First-principles data

1. Mo2C in P-31m, trigonal, substitutional Cu on the Mo site (Cu(Mo)), sublattice concentration 1/18: r2SCAN-L mean density of states in a window of roughly ±0.4 eV centred on EF 0.588 states/eV per atom
2. Hf3Zr2Nb2N7 in R3m, rhombohedral: SG4 mean density of states in a window of roughly ±0.4 eV centred on EF 0.345 states/eV per atom
3. Ta4AlB10 in P6/mmm, hexagonal, substitutional Ti on the Ta site (Ti(Ta)) (site 1 of 2), 25% Ti substitution: LDA+SOC mean density of states in a window of roughly ±0.4 eV centred on EF 0.217 states/eV per atom
4. HfPtPdCu in I-4m2, tetragonal: r2SCAN+SOC mean density of states in a window of roughly ±0.4 eV centred on EF 0.345 states/eV per atom
5. Mn3FePt2Ni6 in Pmm2, orthorhombic, neutral Mn on the Ni site (Mn(Ni)) (site 3 of 3), cell size N_atoms = 24: DFT (r2SCAN) mean density of states in a window of roughly ±0.4 eV centred on EF 0.527 states/eV per atom, DOS spin polarization near EF -27.49 %, total magnetization of the cell 41.41 Bohr magnetons, maximum atom-resolved spin moment 3.800 Bohr magnetons
6. Ti3Si in Pm-3n, cubic: WC mean density of states in a window of roughly ±0.4 eV centred on EF 1.433 states/eV per atom
7. WMo15 in Cmmm: DFT-PBEsol mean density of states in a window of roughly ±0.4 eV centred on EF 0.650 states/eV per atom
8. Y2Ir3Zn in R-3m, neutral Ir-on-Y antisite, 24-atom cell: hybrid DFT (HSE06) mean density of states in a window of roughly ±0.4 eV centred on EF 0.568 states/eV per atom
9. Ca4MgIn3 in R-3m, rhombohedral, substitutional Si on the In site (Si(In)) (14-fold site), sublattice concentration 1/12: HSEsol mean density of states in a window of roughly ±0.4 eV centred on EF 0.358 states/eV per atom
10. Mn2FeB2 in P4/mbm, tetragonal: DFT-PBEsol mean density of states in a window of roughly ±0.4 eV centred on EF 0.824 states/eV per atom, DOS spin polarization near EF 14.26 %, maximum atom-resolved spin moment 1.538 Bohr magnetons
11. NbW2Mo in Immm, orthorhombic: rev-vdW-DF2 mean density of states in a window of roughly ±0.4 eV centred on EF 0.473 states/eV per atom
12. Y3Co in Pnma, orthorhombic: DFT-PBEsol mean density of states in a window of roughly ±0.4 eV centred on EF 1.124 states/eV per atom
13. WC-type NbN in P-6m2, hexagonal, substitutional Ge on the Nb site (Ge(Nb)), sublattice concentration 1/18: hybrid DFT (HSE06) mean density of states in a window of roughly ±0.4 eV centred on EF 0.142 states/eV per atom
14. SnPt11Al4 in Pm, monoclinic, short dopant–dopant distance: hybrid DFT (HSE06) mean density of states in a window of roughly ±0.4 eV centred on EF 0.188 states/eV per atom
15. TaMnB4 in P6/mmm, hexagonal, neutral B-site vacancy (V(B)), cell size N_atoms = 48: HSEsol mean density of states in a window of roughly ±0.4 eV centred on EF 0.188 states/eV per atom, DOS spin polarization near EF 10.12 %, maximum atom-resolved spin moment 3.547 Bohr magnetons
16. Sr2Cu3O5 in Cmmm, N substituting for O (site 2 of 3), 1 in 20: r2SCAN+D3(BJ)-ATM mean density of states in a window of roughly ±0.4 eV centred on EF 0.298 states/eV per atom